Calculated properties

Q: What does GAM give for a neutral Cd vacancy (site 3 of 3) in Cd5ZnS6 (R3) (24-atom cell, from the pure elements) (remark: doubtful: it includes the strain energy of another functional's geometry)?
A: The ΔEf is 3.94 eV.

Task: estimate the HSE result for a neutral Cd monovacancy (V_Cd) in orthorhombic CdHg2Te3 (Pmm2) (24-site supercell, all Δμ = 0 relative to the elemental phases) (remark: doubtful: it includes the strain energy of another functional's geometry).
Answer: ΔEf 3.08 eV